First-principles data

1. Mg-for-Ga substitution in a freestanding monolayer of GaSe: r2SCAN+rVV10 (remark: not checked against measurements) formation energy when neutral (from hcp Mg and solid Ga) 0.20 eV
2. vanadium on S's site in free-standing monolayer 2H-WS2: rev-vdW-DF2 (remark: a lower bound, as the guest's own compounds aren't counted; not checked against measurements) defect formation energy in the neutral charge state, W-rich limit, bulk bcc V as the V reservoir 3.17 eV, defect formation energy in the neutral charge state, S-rich limit, bulk bcc V as the V reservoir 4.42 eV
3. Nb substitution at Mo paired with a neighbouring H adatom, free-standing 2D 2H-MoSe2: r2SCAN+rVV10 (remark: the same atoms are lower as another defect; a lower bound, as the guest's own compounds aren't counted; not checked against measurements) E_form (neutral, Mo-rich, Nb ref. bcc Nb, H ref. H2 gas) -0.05 eV, E_form (neutral, Se-rich, Nb ref. bcc Nb, H ref. H2 gas) -2.09 eV
4. Sb_Sn defect in a free-standing 1T-SnSe2 monolayer: r2SCAN+rVV10 (remark: a lower bound, as the guest's own compounds aren't counted; not checked against measurements) E^f[D^0] at the Sn-rich limit, with solid Sb as the Sb reservoir 0.92 eV, E^f[D^0] at the Se-rich limit, with solid Sb as the Sb reservoir -0.19 eV
5. free-standing 2H-MoS2 monolayer containing Ta_Mo beside V_S: r2SCAN+rVV10 (remark: not checked against measurements) formation energy when neutral (from bcc Ta, bcc Mo and α-S) 2.48 eV
6. indium atom replacing selenium in a free-standing 2H-WSe2 monolayer: rev-vdW-DF2 (remark: not checked against measurements) q = 0 formation energy w.r.t. solid In and solid Se 2.97 eV
7. Cu_Zr defect in a free-standing 1T-ZrS2 monolayer: r2SCAN+rVV10 (remark: not checked against measurements) formation energy when neutral (from fcc Cu and hcp Zr) 6.87 eV
8. Cl on As's site in free-standing monolayer arsenene (buckled honeycomb): r2SCAN+rVV10 (remark: depends on the cell's size; the same atoms are lower as another defect; not checked against measurements) defect formation energy in the neutral charge state, with chemical potentials set by Cl2 gas and solid As 0.37 eV, formation energy when neutral (with As from the monolayer itself and the rest from the elements) 0.46 eV